When MnHfF₆ (space group R3̄) is calculated with DFT-HSE06, the narrowing of the HSE06 gap on aligning the spins is 0.28 eV and the HSE06 gap with parallel spins is 5.95 eV.